Calculated properties

Si(111), with one H on each top Si atom, then modified (added H: 10.4 per nm²), recoil ejection of SiH2 from the surface, surface-normal impulse toward the vacuum on all of SiH2, linked to the slab by 2 Si–Si bonds, its Si located 1.48 Å below the uppermost atom, 1.15 nm² cell at 0 K; DFT (r2SCAN) (remark: Bader's method divides the host's own bonds unreliably); Bader charge on the kicked Si atom before the kick: 1.36 e; average net atomic charge (Bader) per Si atom bonded to it before the recoil is applied: 0.49 e
Si0.5Ge0.5(100)-(2×1), with one H on each dimer atom, then modified (added HF: 1.6 per nm²), recoil ejection of SiF2 from the surface, kick along the outward normal to the group SiF2 as a whole, which has 1 Si-Si and 1 Si-Ge bonds to the surface and whose Si lies 1.45 Å below the highest atom, 1.22 nm² cell at 0 K; DFT (r2SCAN) (remark: Bader's method divides the host's own bonds unreliably); Bader charge on the kicked Si atom before the kick: 1.64 e; average net atomic charge (Bader) per Ge atom bonded to it before the recoil is applied: -0.14 e; average net atomic charge (Bader) per Si atom bonded to it before the recoil is applied: 0.10 e